According to HSE06+BSE, GaAl3Ge2O10 in Cm has an index of refraction n at a wavelength of 589 nm accounting for electron-hole attraction of 1.875.
According to optPBE-vdW, a (010) surface slab of V2NiSe4 (ca. 8 Å thick) has a vacuum work function of 5.1 eV.
According to r2SCAN meta-GGA, the (10-10) surface of Cu3Ti2Si in P63/mmc (12.6 Å slab) has a surface energy per unit area of 2.0 J/m².
At the BEEF-vdW level, CdZnCu4Ge2Se8 in Amm2 shows a formation energy per atom of -0.3 eV atom⁻¹.
According to PBEsol+DMFT, a sulfur substitutional on oxygen (S_O) in Ni3Sb4O6F6 in I-43m (on 1 of 12 sublattice sites) (remark: not the ground state) has a long-time d-shell moment in the paramagnet (maximum over sites) of 1.921 Bohr magnetons and a max. d-shell μ_inst of 1.941 Bohr magnetons.
According to HSE06 hybrid DFT, the (1 0 0) surface of Ag3Te in I4/mmm (6.4 Å slab) (remark: doubtful: it includes the strain energy of another functional's geometry) has a surface energy per unit area of 0.5 J/m².
According to GGA-PBEsol, the (001) surface of Pd2Ge3 in Pnma (6.3 Å film) has a density of states within about 0.2 eV of the Fermi energy of 0.505 states/eV per atom.
According to GGA-PBEsol, a (10-10) surface slab of Ni5Mn (thickness ≈ 7 Å, indexed as {11-20} in the underlying hexagonal cell, Co substituted for the outermost Ni) has a magnetic moment of 1.5 μB per atom.
According to PET-OMAD-S+D3(BJ) (machine-learned potential), the (0 1 0) surface of ZnRb2Ge in Cmcm (7.8 Å slab) has a surface energy per unit area of 0.5 J/m².
According to LDA+SOC, the (1 1 0) surface of WV3 in Fm-3m (6.4 Å slab) has a vacuum work function of 5.1 eV.
At the r2SCAN meta-GGA level, a boron substitutional on aluminum (B_Al) (9-fold site) in Al3Ru in P42/mnm (on 1 of 24 sublattice sites) shows an a-axis length of 6.494 Å, a cell length c of 6.390 Å, a mean distance between the dopant and its 9 nearest neighbours of 2.613 Å and a change in average atomic volume of -2.364 %.
At the TM level, the (0001) surface of Cu3Pt in P63/mmc (8.4 Å slab) (remark: doubtful: it includes the strain energy of another functional's geometry) shows a surface energy per unit area of 1.9 J/m².
At the SevenNet-0 (machine-learned potential) level, NbTaTi4Cr2N8 in C2/m shows a polycrystalline shear modulus in the Voigt-Reuss-Hill approximation of 85.02 GPa, an aggregate Young's modulus Y (VRH) of 228.4 GPa, a largest normal-mode wavenumber at the simulation cell's Brillouin-zone center of 566.4 cm-1, a ΔE_mix vs. P2/m CrTi2NbN4 and P2/m CrTi2TaN4 of 0.030 meV atom⁻¹, a ν (Hill average) of 0.343 and a v_L (polycrystal) of 7.016 km s⁻¹.
According to DFT-LDA, a neutral Ni-on-Sn antisite (site 2 of 2) in Ni3Ag3Sn2 in Pmm2 (32-atom cell) has a density of states within about 0.4 eV of the Fermi energy of 0.729 states/eV per atom.
At the HSE06 hybrid DFT level, Ce5Si3 in I4/mcm shows a density of states within about 0.4 eV of the Fermi energy of 0.826 states/eV per atom, a spin polarization around the Fermi energy of 33.59 % and a largest on-site spin moment of 0.988 Bohr magnetons.
According to GGA-PBEsol, a neutral Pt vacancy in MnPt4Ni5 in P4/m (30-atom cell) has an average outward relaxation of the first-neighbor shell around the defect of -0.048 Å and a maximum host-atom displacement Δr_max of 0.064 Å.
At the MACE-MPA-0 (machine-learned potential) level, WRu6Al5 in Cmmm shows a bulk elastic modulus of 238 GPa.
According to HISS, the (1 0 0) surface of Zn2WTi5 in I4/mmm (4.5 Å slab) has a density of states within about 0.2 eV of the Fermi energy of 0.832 states/eV per atom.
According to optB86b-vdW, the (1 1 0) surface of InAgLa4 in P4/mmm (11.1 Å slab) has a density of states within about 0.2 eV of the Fermi energy of 1.352 states/eV per atom.
At the HSE06 hybrid DFT level, MnMg3O4 in I4/mmm (remark: not the ground state) shows a formation energy per atom of -2.5 eV atom⁻¹.
At the GGA-PBEsol level, the (0 1 0) surface of LaO2 in C2/m (4.1 Å slab) shows an E_vac − E_VBM of 4.1 eV.
At the HSE06 hybrid DFT level, the (1 1 0) surface of AlGaIn2Se6 in C2/c (8.7 Å slab) shows an E_vac − E_VBM of 6.4 eV.
At the GLLB-SC level, the (0 1 0) surface of HgCdBeTe3 in Cm (8.7 Å slab) shows a calculated E_g (direct) of 2.331 eV.
According to HSE06 hybrid DFT, a (100) film of Na2Tl3Br5 (about 13 Å thick (on the ordered crystal's own axes), with Ag for the outermost Tl) has a calculated bandgap energy of 3.7 eV.